1. unsupported (110) nanosheet comprising 8 cationic layers of m-Hf0.5Zr0.5O2 (P21/c), layer-by-layer Hf/Zr alternation, 1 O-to-NH substitution(s) per surface in a 38 Å² cell: r2SCAN+rVV10 (remark: not checked against measurements; sensitive to the arrangement of H) deviation of the cation interplanar spacing d_1,2 from its bulk value (planes indexed from the higher-vacuum-level surface) -15.1 %, deviation of the cation interplanar spacing d_2,3 from its bulk value (planes indexed from the higher-vacuum-level surface) 6.6 %, deviation of the cation interplanar spacing d_3,4 from its bulk value (planes indexed from the higher-vacuum-level surface) -4.7 %, deviation of the cation interplanar spacing d_4,5 from its bulk value (planes indexed from the higher-vacuum-level surface) 2.7 %, deviation of the cation interplanar spacing d_5,6 from its bulk value (planes indexed from the higher-vacuum-level surface) -4.8 %, deviation of the cation interplanar spacing d_6,7 from its bulk value (planes indexed from the higher-vacuum-level surface) 6.6 %